Simulation summary

Compound	Symmetry	System	Functional	Calculated energy band gap [eV]
Sn4Re	Fmmm, no. 69	in the unit cell of MnSn4	HSE06	0.00